First-principles data

With r2SCAN meta-GGA, we obtain for Rh2Co5Ni(11-20) surface (No. 160) (5.1 Å thick layer) a work function of 4.36 eV.